First-principles data

[HSE06 on r2SCAN geometries] Al-site-doped AlSb (F-43m) with 5.4×10²⁰ C atoms per cm³ (3.12% of that sublattice), periodic impurity array (q = 0), undoped r2SCAN+rVV10 latt. params., w/o SOC (remark: not checked against measurements): C character of the CBM = 3.6 %, conduction-band-edge spin splitting ΔE_c (minority − majority) = 0.046 eV